With rVV10, we obtain for C5H5N3O (P-1) (at 4 GPa) (remark: without LO-TO splitting) a top optical phonon of 3445 cm-1.
Calculations on ZnGeS3 (R-3) with MACE-MPA-0 (machine-learned potential) yield an energy of formation of -0.3 eV/atom.
Calculations on Ti5Si (Cmmm) with hybrid DFT (HSE06) yield a bulk modulus of 136 GPa.
Calculations on Zn3Bi2 (P-3m1) with hybrid DFT (HSE06) yield a density of states within about 0.2 eV of the Fermi level of 0.277 states/eV per atom.